compound; space group; system; theory; remark; result
Al₃Zr; I4/mmm; paired Al and Zr vacancies, ZrAl3 prototype, tI16; r2SCAN + transition-state theory with r2SCAN vibrations; "this method missed its lab check on diffusion in compounds; a lower path may exist"; log10 D_defect (cm²/s) at 300 °C, in-plane (⊥ c) -20.7
Al₈Mo₃; C2/m; Mo self-interstitial (Moᵢ), unit cell angle β = 101°; r2SCAN + transition-state theory with r2SCAN vibrations; "this method missed its lab check on diffusion in compounds; its lowest form is Mo on Al's site plus Al interstitial; a lower path may exist"; log₁₀ of the defect's own diffusivity parallel to a (cm²/s, not multiplied by defect concentration) at 300 °C -11.0
ZrSi; Cmcm; Si_Zr-V_Zr pair; RPBE + transition-state theory with r2SCAN vibrations; "the same calculation in r2SCAN missed its lab check on diffusion in compounds; a lower path may exist"; log10 of the defect diffusion coefficient along the b axis in cm²/s at 300 °C -28.5
Cu₂Al₃; P-3m1; Al_Cu-V_Cu pair; RPBE + transition-state theory with r2SCAN vibrations; "the same calculation in r2SCAN missed its lab check on diffusion in compounds; a lower path may exist"; log10 D_defect (cm²/s) at 300 °C, in-plane (⊥ c) -8.7
LuSi; Cmcm; Lu vacancy (VLu); PBEsol + transition-state theory with r2SCAN vibrations; the same calculation in r2SCAN missed its lab check on diffusion in compounds; log₁₀ of the defect's own diffusivity parallel to a (cm²/s, not multiplied by defect concentration) at 300 °C -21.4
Ni₂Si; Pnma; Ni self-interstitial (Niᵢ); PBEsol + transition-state theory with r2SCAN vibrations; the same calculation in r2SCAN missed its lab check on diffusion in compounds; log₁₀ of the defect's own diffusivity parallel to c (cm²/s, not multiplied by defect concentration) at 300 °C -5.0
Cu atom adsorbed on Al-terminated CuAl(110) (C2/m phase); -; ideal cleavage, energetically preferred termination, indexed in the cell with β = 125°; r2SCAN + transition-state theory with r2SCAN vibrations; "this method missed its lab check on pure metals' adatoms; its lowest form is Cu on Al's site plus Al adatom; a lower path may exist; this ideal face wouldn't be stable in equilibrium"; "log10 of the defect diffusivity perpendicular to [1-10] in cm²/s at 300 °C -9.0; log10 of the surface mass-transport diffusivity δD (cm³/s) at 100 °C across [1-10], stoichiometric crystal -23.8; log10 of the surface mass-transport diffusivity δD (cm³/s) at 300 °C across [1-10], stoichiometric crystal -19.1; log10 of the surface mass-transport diffusivity δD (cm³/s) at 400 °C across [1-10], stoichiometric crystal -17.8"
Al adatom on Al/Sc-terminated C15 Al2Sc(110); -; ideal bulk truncation, energetically most favorable termination; r2SCAN + transition-state theory with r2SCAN vibrations; "this method missed its lab check on pure metals' adatoms; uses lower magnetic states in which it wasn't relaxed; this ideal face wouldn't be stable in equilibrium"; log10 of the defect diffusion coefficient along [-110] in cm²/s at 300 °C -17.1
LaSi₂; I4₁/amd; La_Si-V_Si pair; PBEsol + transition-state theory with r2SCAN vibrations; the same calculation in r2SCAN missed its lab check on diffusion in compounds; log₁₀ of the defect's own diffusivity parallel to c (cm²/s, not multiplied by defect concentration) at 300 °C -23.0
Al₅W; P6₃22; W_Al-V_Al pair; r2SCAN + transition-state theory with r2SCAN vibrations; "this method missed its lab check on diffusion in compounds; a lower path may exist"; log10 D_defect (cm²/s) at 300 °C, in-plane (⊥ c) -19.9
ScSi; Cmcm; paired Sc and Si vacancies; r2SCAN + transition-state theory with r2SCAN vibrations; "this method missed its lab check on diffusion in compounds; a lower path may exist; uses lower magnetic states in which it wasn't relaxed"; log10 of the defect diffusion coefficient along the b axis in cm²/s at 300 °C -18.8
Cu₃Al; Pmmn; Al_Cu-V_Cu pair, a < b setting; r2SCAN + transition-state theory with r2SCAN vibrations; "this method missed its lab check on diffusion in compounds; a lower path may exist"; log10 of the defect diffusion coefficient along the b axis in cm²/s at 300 °C -10.2
self-adatom on the (100) surface of face-centered cubic aluminum; -; ideal, unreconstructed surface; PBEsol + transition-state theory with r2SCAN vibrations; the same calculation in r2SCAN missed its lab check; "log10 D of the defect itself, not weighted by its concentration, in cm²/s at 300 °C -5.5; log10 of the surface mass-transfer diffusivity δD in cm³/s at 100 °C -21.2; log10 of the surface mass-transfer diffusivity δD in cm³/s at 300 °C -17.5; log10 of the surface mass-transfer diffusivity δD in cm³/s at 400 °C -16.4"
Pd₂Si; P-62m; paired Pd and Si vacancies; r2SCAN + transition-state theory with r2SCAN vibrations; "this method missed its lab check on diffusion in compounds; the vibrations may not be converged with the k-points; a lower path may exist; may depend on the cell's size; the crystal distorts easily, so it may depend on the cell; may be far off, as the crystal is nearly unstable; an unusually small prefactor, for which the harmonic approximation is untested"; log₁₀ of the defect's own diffusivity parallel to c (cm²/s, not multiplied by defect concentration) at 300 °C -8.5
lithium adatom on the aluminum/lithium-terminated (110) face of L1_2-ordered Al₃Li; -; surface atoms displaced to the lowest-energy structure found in the as-cut cell; r2SCAN + transition-state theory with r2SCAN vibrations; "this method missed its lab check on pure metals' adatoms; this form of the face wouldn't be stable in equilibrium"; log10 of the defect diffusion coefficient along [001] in cm²/s at 300 °C -6.6
Os2Al3; I4/mmm; interstitial Al; r2SCAN + transition-state theory with r2SCAN vibrations; "this method missed its lab check on diffusion in compounds; the barrier is too low for transition-state theory; uses lower magnetic states in which it wasn't relaxed"; log10 D_defect (cm²/s) at 300 °C, in-plane (⊥ c) -3.4
CaSi₂; R-3m; Ca_Si-V_Si pair; r2SCAN + transition-state theory with r2SCAN vibrations; "this method missed its lab check on diffusion in compounds; a lower path may exist; may not be converged with the cell's size; an unusually large prefactor, for which the harmonic approximation is untested"; log₁₀ of the defect's own diffusivity parallel to c (cm²/s, not multiplied by defect concentration) at 300 °C -38.0
single Si vacancy at the Si-terminated OsSi(111) surface (CsCl type); -; ideal bulk truncation, energetically most favorable termination; r2SCAN + transition-state theory with r2SCAN vibrations; "this method missed its lab check on pure metals' adatoms; this ideal face wouldn't be stable in equilibrium; uses lower magnetic states in which it wasn't relaxed"; "log10 D of the defect itself, not weighted by its concentration, in cm²/s at 300 °C -4.5; common logarithm of the surface mass-transport product δD (cm³/s) in stoichiometric material at 100 °C -40.5; common logarithm of the surface mass-transport product δD (cm³/s) in stoichiometric material at 300 °C -29.6; common logarithm of the surface mass-transport product δD (cm³/s) in stoichiometric material at 400 °C -26.6"
W₅Si₃; I4/mcm; W vacancy (VW); PBEsol + transition-state theory with r2SCAN vibrations; the same calculation in r2SCAN missed its lab check on diffusion in compounds; log10 D_defect (cm²/s) at 300 °C, in-plane (⊥ c) -39.3
HfAl; Cmcm; Al vacancy (VAl); PBEsol + transition-state theory with r2SCAN vibrations; the same calculation in r2SCAN missed its lab check on diffusion in compounds; log₁₀ of the defect's own diffusivity parallel to c (cm²/s, not multiplied by defect concentration) at 300 °C -9.9
Pt2Si; I4/mmm; interstitial Si; RPBE + transition-state theory with r2SCAN vibrations; "the same calculation in r2SCAN missed its lab check on diffusion in compounds; a lower path may exist"; log₁₀ of the defect's own diffusivity parallel to c (cm²/s, not multiplied by defect concentration) at 300 °C -12.5
Ti vacancy on Si-terminated C49 TiSi2(021); -; ideal, unreconstructed surface; RPBE + transition-state theory with r2SCAN vibrations; "the same calculation in r2SCAN missed its lab check on pure metals' adatoms; its lowest form is Si vacancy plus Ti vacancy plus Si adatom; a lower path may exist; another, rearranged cut of this plane is lower; this ideal face wouldn't be stable in equilibrium"; "log10 of the defect diffusivity perpendicular to [100] in cm²/s at 300 °C -24.6; log10 of the surface mass-transport diffusivity δD (cm³/s) at 100 °C across [100], stoichiometric crystal -54.2; log10 of the surface mass-transport diffusivity δD (cm³/s) at 300 °C across [100], stoichiometric crystal -37.9; log10 of the surface mass-transport diffusivity δD (cm³/s) at 400 °C across [100], stoichiometric crystal -33.4"
HfSi₂; Cmcm; Si_Hf-V_Hf pair; PBEsol + transition-state theory with r2SCAN vibrations; "the same calculation in r2SCAN missed its lab check on diffusion in compounds; a lower path may exist"; log₁₀ of the defect's own diffusivity parallel to c (cm²/s, not multiplied by defect concentration) at 300 °C -33.7
NiAl; Pm-3m; Al on Ni's site paired with one Ni vacancy; r2SCAN + transition-state theory with r2SCAN vibrations; this method missed its lab check on diffusion in compounds; lg D of the migrating defect, D in cm² s⁻¹, 300 °C -23.3